Simulation summary

A metal with a share of the trapped electrons at an O vacancy (charge 0) in amorphous Ga-Zn oxide (Ga:Zn = 1:1) was studied in LAK ΔSCF on r2SCAN geometries (remark: not checked against measurements; a learned potential made the glass), where its Zn 2p binding energy minus its mean over Zn atoms in the defect-free film, highest of 5 sites where the atom in question is Zn equals 0.40 eV and its site-to-site variation (1σ) in the Zn 2p core-level shift across the 5 sites where the atom in question is Zn equals 0.27 eV. A Zn atom (with a share of the trapped electrons; neighbours O at 1.97, 1.98 and 2.02 Å; nearest metal Zn at 2.34 Å; 3.72 Å from the defect) at interstitial H (charge -1; as a hydroxyl; nearest metals Zn at 2.4 Å, Zn at 2.5 Å, Ga at 2.8 Å, Ga at 2.9 Å and Zn at 2.9 Å) in amorphous In-Ga-Zn oxide (In:Ga:Zn = 1:3:6) was studied in HSE06 ΔSCF on r2SCAN geometries (remark: not checked against measurements; a learned potential made the glass; it may ionize in a larger cell; metals trap two of the electrons, and in HSE06 such forms are almost never as stable as charge +1; without the cell's charged background, about 0.2 eV higher per unit of positive charge), where its zinc 2p core-level binding energy minus its mean value in the film without defects equals -1.30 eV. A Zn atom (with a share of the trapped electrons; neighbours O at 1.94, 2.03 and 2.07 Å; nearest metal Zn at 2.59 Å; 4.35 Å from the defect) at interstitial H (charge -1; as a hydroxyl; nearest metals Zn at 2.3 Å, Zn at 2.4 Å, Ga at 2.6 Å, Ga at 2.6 Å and Ga at 2.9 Å) in amorphous Ga-Zn oxide (Ga:Zn = 1:2) was studied in r2SCAN ΔSCF (remark: not checked against measurements; a learned potential made the glass; metals trap two of the electrons, and in HSE06 such forms are almost never as stable as charge +1; without the cell's charged background, about 0.2 eV higher per unit of positive charge), where its zinc 2p core-level binding energy minus its mean value in the film without defects equals -0.03 eV. A Zn atom (with a share of the trapped electrons; neighbours O at 1.94 and 2.06 Å; nearest metal Zn at 2.50 Å; 1.07 Å from the defect) at an O vacancy holding one H (charge -1; as H on metal; the missing O was bonded to 4 Zn; nearest metals Zn at 1.1 Å, Zn at 1.6 Å, Zn at 2.2 Å, Zn at 3.2 Å and Zn at 3.3 Å) in amorphous In-Ga-Zn-O (In:Ga:Zn = 1:1:4) was studied in HSE06 ΔSCF on r2SCAN geometries (remark: not checked against measurements; a learned potential made the glass; metals trap two of the electrons, and in HSE06 such forms are almost never as stable as charge +1; includes a lasting rearrangement of the glass; without the cell's charged background, about 0.2 eV higher per unit of positive charge), where its zinc 2p core-level binding energy minus its mean value in the film without defects equals 0.33 eV. A Zn atom (neighbours O at 1.91, 1.96, 1.99 and 2.24 Å; nearest metal Ga at 2.90 Å) in amorphous form of InGaZnO₄ (defect-free, quenched sample 2) was studied in r2SCAN ΔSCF (remark: not checked against measurements; a learned potential made the glass), where its zinc 2p core-level binding energy minus its mean value in the film without defects equals -0.07 eV. A Zn atom (neighbours O at 1.90, 1.97, 1.99 and 2.20 Å; nearest metal Zn at 2.91 Å; 2.77 Å from the defect) at an O vacancy (charge +2; the missing O was bonded to 2 In and 1 Zn; nearest metals In at 2.0 Å, In at 2.1 Å, Zn at 2.8 Å, Zn at 3.3 Å and Zn at 3.5 Å) in amorphous In-Zn mixed oxide with a molar In-to-Zn ratio of 1:1 was studied in HSE06 ΔSCF on r2SCAN geometries (remark: not checked against measurements; a learned potential made the glass; without the cell's charged background, about 0.2 eV higher per unit of positive charge), where its zinc 2p core-level binding energy minus its mean value in the film without defects equals 0.29 eV. A Zn atom (neighbours O at 1.93, 2.00, 2.02, 2.07 and 2.48 Å; nearest metal Zn at 2.98 Å) in amorphous In-Ga-Zn-O (In:Ga:Zn = 4:2:3) (defect-free, quenched sample 5) was studied in LAK ΔSCF on r2SCAN geometries (remark: not checked against measurements; a learned potential made the glass), where its zinc 2p core-level binding energy minus its mean value in the film without defects equals -0.08 eV. Within r2SCAN ΔSCF, a Zn atom (with a share of the trapped electrons; neighbours O at 1.88 and 2.07 Å; nearest metal Zn at 2.54 Å; 4.51 Å from the defect) at interstitial H (charge -1; as a hydroxyl; nearest metals Zn at 2.4 Å, Zn at 2.4 Å, Zn at 2.6 Å, Zn at 2.6 Å and Zn at 3.3 Å) in amorphous Ga-Zn oxide (Ga:Zn = 1:5) (remark: not checked against measurements; a learned potential made the glass; it may ionize in a larger cell; metals trap two of the electrons, and in HSE06 such forms are almost never as stable as charge +1; includes a lasting rearrangement of the glass; without the cell's charged background, about 0.2 eV higher per unit of positive charge) is found to have a zinc 2p core-level binding energy minus its mean value in the film without defects of 0.23 eV. A random atom in amorphous Ga-Zn mixed oxide with a molar Ga-to-Zn ratio of 5:1 (defect-free) was studied in HSE06 ΔSCF on r2SCAN geometries (remark: not checked against measurements; a learned potential made the glass), where its Zn 2p core-level binding energy shift relative to the Zn average in the defect-free film (maximum over 4 sites) equals -0.13 eV and its 1σ spread of the Zn 2p core-level binding-energy shift over 4 sites equals 0.19 eV. Within LAK ΔSCF on r2SCAN geometries, a metal with a share of the trapped electrons at interstitial H (charge -1; with two electrons trapped on metals) in amorphous In-Ga-Zn-O (In:Ga:Zn = 5:1:3) (remark: not checked against measurements; a learned potential made the glass; without the cell's charged background, about 0.2 eV higher per unit of positive charge; most sites may ionize in a larger cell; most sites include a lasting rearrangement of the glass; most sites are probably less stable than at charge +1) is found to have a Zn 2p ⟨ΔE_b⟩ over 5 Zn sites (zero at the mean Zn binding energy of the film without defects) of -0.05 eV, a lowest Zn 2p binding energy shift among 5 Zn sites with respect to the Zn average in the defect-free film of -0.17 eV and a Zn 2p binding energy minus its mean over Zn atoms in the defect-free film, highest of 5 sites where the atom in question is Zn of 0.08 eV. A Zn atom (bonded to 5 O at 1.97 to 2.28 Å; 6.8 Å into the amorphous InGaZnO4 from the interface) in a stack of amorphous InGaZnO₄ capped with amorphous Al₂O₃ was studied in HSE06 ΔSCF (remark: atoms' shifts narrowly missed their lab check; one small model of the interface), where its zinc 2p binding energy minus its average over the interior of the amorphous InGaZnO₄ layer equals -0.44 eV. Within HSE06 ΔSCF on r2SCAN geometries, tin replacing zinc (SnZn) in zinc oxide (charge +2, atom: Zn with 4 O at 1.93 to 2.09 Å, 3.3 Å from the defect) (remark: such values missed their lab check, which had only other elements) is found to have a ΔBE(Zn 2p) vs. defect-free bulk of 1.05 eV.